Calculated properties

rhombohedral BeWN2 (R3m)
functional: G0W0 with spin-orbit coupling
calculated E_gap: 1.61 eV